DFT results

pristine Mo(110), N atom (in C4H12N2Ti; bonded to 2 C and Ti) of the adsorbed product of the step Ti(NMe2)3* → Ti(NMe2)2* + NMe2* (earlier: Ti(NMe2)4 dissociates at its bond to NMe2), coverage 0.89 per nm² by r²SCAN+rVV10 (remark: the product may have lower forms) => shortest N–C bond 1.44 Å, length of the longest nitrogen–carbon bond 1.45 Å, N–Ti bond length 1.92 Å, height above the topmost non-hydrogen atom of the adsorbate-free surface 3.6 Å